pyrite-type MnSe$_{2}$; HSEsol; calculated band gap: 1.56 eV